reaction Ru(C2H5)Cp(CO)2* → Ru(C2H5)Cp(CO)* + CO* on Ru(10-15) precovered with 8.9 O per nm², in-plane cell area 1.69 nm²
functional: optB88-vdW//rev-vdW-DF2
remark: the same calculation in rev-vdW-DF2 missed its lab check on clean surfaces' barriers; the layer rearranges into a higher form than its reference, and a lower one may exist; the layer has a lower arrangement that the search missed; the barrier may be too high, as the path starts above the reactants' lowest state; the search may have missed a lower arrangement of the layer
activation barrier from the adsorbed reactant: 0.63 eV